Simulation summary

Q: What does r²SCAN+rVV10 give for Fe_5/NH-TiN(111) (full NH layer on the next N sites) (lowest-energy 3D or upright configuration) (remark: its magnetic state differs between methods; an idealized termination)?
A: The shortest Fe-Fe internuclear distance in the cluster is 2.31 Å, the nearest-neighbor distance to a surface N atom is 1.96 Å, the net atomic charge summed over the cluster, Bader method is 1.91 e, the Σm_Hirshfeld over the cluster atoms (spin only) is 16.1 μ_B and the cluster–support adhesion energy, E$_{adh}$ (gas-phase cluster fixed in the adsorbed geometry as reference, positive for binding) is 4.46 eV.